Simulation summary

With r2SCAN meta-GGA, we obtain for orthorhombic YMnAl (Imma, No. 74) a d(log moment)/d(log volume) of 0.62 and a bulk modulus B of 69.8 GPa.
With r2SCAN meta-GGA, we obtain for tetragonal TaNb2Ir (P4_2/mmc, No. 131) an electric field gradient Vzz at Ta of 11.2 ×10²¹ V/m², an EFG asymmetry (Ta) of 0.00, a Ta NQCC (absolute value) of 857 MHz, a frequency of the uppermost Ta NQR line of 184 MHz, an electric field gradient Vzz at Nb of 9.25 ×10²¹ V/m² and an EFG asymmetry (Nb) of 0.27.